- tau-boride Ni21Sn2B6: r²SCAN (remark: metallic, and in good metals electrons carry most of the heat) B/G 2.72, speed of sound (longitudinal) 6.30 km s⁻¹, transverse speed of sound 3.13 km s⁻¹, average speed of sound 3.51 km s⁻¹, Debye temperature 487 K, minimum lattice thermal conductivity 1.5 W/(m K)
- C15H17ClN2O in P-1, no. 2: r²SCAN+rVV10 magnitude of the Cl quadrupole coupling constant 3.30 MHz, maximum chlorine nuclear quadrupole resonance (NQR) frequency 1.77 MHz